crystal; system; functional; remark; result
SrHfO3 (perovskite, 8 f.u.) with N-for-O substitution (×2) and O vacancy (×1); lowest arrangement found, stress-free, space group P1; PBEsol; not checked against measurements; "lowest zone-center optical phonon (39-atom cell, no LO-TO splitting) 42 cm-1; highest zone-center optical phonon (39-atom cell, no LO-TO splitting) 970 cm-1"
rutile TiO2; (111) film at 0% biaxial strain, space group I212121; PBEsol; "not checked against measurements; its symmetry isn't settled"; "lowest zone-center optical phonon (24-atom cell, no LO-TO splitting) 12 cm-1; highest zone-center optical phonon (24-atom cell, no LO-TO splitting) 795 cm-1"
rutile TiO2 supercell (8 formula units) containing 1 oxygen vacancy and 2 Dy substituting for Ti; lowest arrangement found, stress-free, space group Imm2; PBEsol; not checked against measurements; "lowest zone-center optical phonon (23-atom cell, no LO-TO splitting) 31 cm-1; highest zone-center optical phonon (23-atom cell, no LO-TO splitting) 810 cm-1"
Al-doped rutile TiO2 with 4 Al replacing Ti and 2 O vacancies per 12 formula units; one quasi-random cell, stress-free, space group Pm; PBEsol; not checked against measurements; "lowest zone-center optical phonon (34-atom cell, no LO-TO splitting) 53 cm-1; highest zone-center optical phonon (34-atom cell, no LO-TO splitting) 829 cm-1"